compound & space group & system & method & calculated E_gap [eV] \\
\hline
orthorhombic Ca₄AgCuN₂(010) & Amm2, orthorhombic & 3.5 Å film & PBEsol & 0.36 \\